Computed values

We ran HSE06 (partly with r²SCAN force constants) + T-matrix on fluorine incorporated on the arsenic sublattice in GaAs (uncharged defect, fluorine relaxed away from the ideal site, effectively an interstitial with an adjacent vacancy) (remark: not checked against measurements) and found that its lowest resonant phonon-scattering frequency (sharp or broad, from the scattering phase shifts) is 1.8 THz.